Crystal & Space group & System & Method & Remark & Result \\
\hline
ZnIn2GeO6 & R3 & - & vdW-DF-C09 & doubtful: it includes the strain energy of another functional's geometry & formation energy -1.7 eV per atom \\
Co3GaC & Pm-3m & - & MACE-MPA-0 (machine-learned potential) & - & formation energy -0.1 eV per atom \\
Mg$_2$Ge & Pnma, no. 62 & +1.6% equibiaxial strain in (001), other strain components zero & CHGNet 0.3.0 (machine-learned potential) & - & elastic strain energy 3.269 meV atom⁻¹; average in-plane stress (σ$_{xx}$ + σ$_{yy}$)/2 (tensile > 0) 1.579 GPa \\
Ag$_2$InBi$_3$ & Amm2, no. 38 & +1% equibiaxial strain in (001) & r²SCAN+rVV10 & - & calculated band gap 0.0 eV \\
NbCu7 & Fm-3m & - & MACE-MPA-0 (machine-learned potential) & - & formation energy 0.2 eV per atom \\
Mg$_2$SiSe$_4$ & P$\bar{3}$m1, no. 164 & - & SOGGA & - & mean atomic volume 23 Å^3/atom \\
MoVSSe3 & P3m1 & - & TM & - & density of states within about 0.2 eV of the Fermi energy 0.577 states/eV per atom \\
Bi$_2$STeH$_2$ & P$\bar{3}$m1, no. 164 & - & hybrid DFT (HSE06) & doubtful: it includes the strain energy of another functional's geometry & formation energy 0.2 eV per atom \\
VCuIn$_2$ & P4/mmm, no. 123 & - & PBEsol+SOC & - & density of states within about 0.2 eV of the Fermi energy 0.582 states/eV per atom \\
CoPSe & P2$_1$3, no. 198 & - & DFT-PBEsol & - & formation energy -0.5 eV per atom \\
TiIrCu$_4$ & F$\bar{4}$3m, no. 216 & - & DFT-PBEsol & - & minimum optical phonon frequency ω$_{min}$ at the Γ point (imaginary modes negative) 89.40 cm⁻¹ \\
Ti$_5$Pb$_4$ & I4/mmm, no. 139 & - & BEEF-vdW & - & magnetic moment per atom 0.1 μ_B/atom \\
Mg3CdZn3O7 & R3m & - & TASK & - & calculated direct band gap 1.681 eV \\
GeO$_2$ & P2$_1$/c, no. 14 & - & DFT-PBEsol & - & electron effective mass 0.53 m_0 \\
NiPtCu$_3$ & Imm2, no. 44 & - & hybrid DFT (HSE06) & doubtful: it includes the strain energy of another functional's geometry & formation energy 0.0 eV per atom \\
Ca$_2$Au$_3$Ga & R$\bar{3}$m, no. 166 & - & r²SCAN+rVV10 & - & density of states within about 0.2 eV of the Fermi energy 0.463 states/eV per atom \\